sinoite (Si₂N₂O), substitutional Cd on the Si site (CdSi), 1 in every 16 substituted
functional: r²SCAN+rVV10
net spin moment of the cell: 2 μB
largest spin moment on one atom: 0.503 μB

VMoO₅ (010) surface in Cm, no. 8, 7.4-Å-thick slab
functional: BLYP
remark: doubtful: it includes the strain energy of another functional's geometry
surface energy: 0.51 J/m2